Computed values

Crystal & Symmetry & System & Theory & Remark & Result \\
\hline
MgBe7S5Se3 & P3m1 & - & r2SCAN meta-GGA & - & hole mass (harmonic mean over directions) 0.582 m_e; median energy of the optical transitions 7.553 eV \\
CrIr5As & P4/mmm & on the lattice of CrPt5As & WC & - & net moment 0.08 μB per atom \\
MgLaLuO₄ & Aem2, no. 39 & - & SevenNet-l3i5+D3(BJ) (machine-learned potential) & - & volume 12.8 Å³ per atom \\
Cd₂LaRh & Cmcm, no. 63 & - & DFT (PBEsol) & - & density of states within about 0.2 eV of the Fermi level 0.549 states/eV per atom \\
PbSn₂ZnTe₄ & Pmm2, no. 25 & at 1 GPa & DFT (PBEsol) & - & calculated band gap 0.00 eV \\
Pd₈CuAgIn₆ & I4/mmm, no. 139 & - & SevenNet-l3i5 (machine-learned potential) & - & energy of formation -0.44 eV per atom \\
Sr₂BiTaO₆ & Amm2, no. 38 & in the unit cell of Ba₂BiTaO₆ & DFT (PBEsol) & - & calculated band gap 1.35 eV \\
HfZrTiWS₈ & P2/m, no. 10 & - & DFT-LDA & - & calculated band gap 0.00 eV \\
Zr₃IrCoNiAl₃ & P6̄2c, no. 190 & - & SevenNet-0 (machine-learned potential) & - & energy of formation -0.73 eV per atom \\
Ag₂PuCl₆ & C2/m, no. 12 & - & PBEsol+U+D4 & - & hole mass (harmonic mean over directions) 1.578 m_e; largest spin moment on one atom 4.087 μB \\
MgCo₆As₄ & P6̄m2, no. 187 & - & PBEsol+SOC & - & density of states within about 0.4 eV of the Fermi level 0.675 states/eV per atom \\
Pt₄NiCu₅ & C2/m, no. 12 & - & r2SCAN meta-GGA & - & volume 13.1 Å³ per atom \\
ordered Rb₀.₈Na₀.₂I & Immm, no. 71 & - & r2SCAN meta-GGA & - & calculated smallest direct gap 4.265 eV \\
USSe & Pnma, no. 62 & +1% axial strain in the [100] direction & r2SCAN meta-GGA & - & density of states within about 0.4 eV of the Fermi level 0.487 states/eV per atom; spin polarisation near the Fermi level 95.37 %; largest spin moment on one atom 1.927 μB \\
RaCaScNbO₆ & F4̄3m, no. 216 & - & HSE06+BSE & - & binding energy of the lowest direct exciton 0.678 eV; refractive index at 589 nm with excitons 2.237 \\
CuV₃O₈ & C2/m, no. 12 & under biaxial strain of +0.5% in the (010) plane & SevenNet-l3i5 (machine-learned potential) & - & energy relative to the unstrained cell 0.128 meV/atom; mean in-plane stress, positive in tension 0.317 GPa \\
Cd₃Hg₂Se₄Te & R3m, no. 160 & - & PET-OMAD-S+D3(BJ) (machine-learned potential) & without LO-TO splitting & top optical phonon 201 cm⁻¹ \\
Pd₇Ni₂Sn₂Sb & P3̄m1, no. 164 & at 12 GPa & PET-MAD-S 1.6 (machine-learned potential) & - & volume 14.5 Å³ per atom \\
C₆H₁₆ClIN₂Zn & C2/c, no. 15 & - & r2SCAN+D3(BJ) & - & shortest distance from Zn to its first shell of neighbours 2.090 Å; longest distance from Zn to its first shell of neighbours 2.219 Å \\
Mn6GaGe & P4/mmm & -2% biaxial strain in the (100) plane & r2SCAN meta-GGA & - & volume 13.0 Å³ per atom \\
ordered AlAs₀.₈Sb₀.₂ & Imm2, no. 44 & under biaxial strain of +3.6% in the (001) plane, other dimensions fixed & r2SCAN50 & - & calculated smallest direct gap 3.733 eV \\
Ta₄CdC₂As & P6̄m2, no. 187 & - & SevenNet-0 (machine-learned potential) & - & shear modulus (Hill average) 54.12 GPa; Young's modulus (Hill average) 147.2 GPa; elastic constant C11 259.7 GPa; elastic constant C12 148.3 GPa; elastic constant C13 129.1 GPa; elastic constant C33 250.0 GPa \\
CsTcBr6 & R-3m & - & DFT-LDA & - & density of states within about 0.2 eV of the Fermi level 0.917 states/eV per atom \\
Ta₂Si & I4/mcm, no. 140 & +2.4% axial strain in the [110] direction & DFT (PBEsol) & - & volume 16.0 Å³ per atom \\